triclinic BaBi6O4(PO4)4 (010) (P-1, #2) (half a layer of O termination above half a layer of O, P, half a layer of O and O, from the bulk band edges) was studied in r²SCAN, where its EA equals 4.74 eV.